Computed values

Task: estimate the r²SCAN ΔSCF on r²SCAN+rVV10 geometries result for a surface Mo atom (bonded to 10 Mo, and to 2 C of the adsorbate; 0.2 Å above the adsorbate-free surface's top heavy atom; one of 2 alike) beside intact adsorbed tricarbonyl(1,3-cyclohexadiene)ruthenium on clean Mo(110) (0.89 nm⁻² coverage) (remark: its lab check passed, but had no case like this).
Answer: Mo 3d5/2 XPS peak position on a Fermi-referenced binding-energy scale calibrated with one measured line 227.91 eV, molybdenum 3d5/2 core-electron binding energy shift (ΔCEBE) from the same level in the substrate 0.01 eV, initial-state contribution to the Mo 3d5/2 core-level shift relative to the substrate peak 0.16 eV and final-state contribution to the Mo 3d5/2 core-level shift relative to the substrate peak -0.15 eV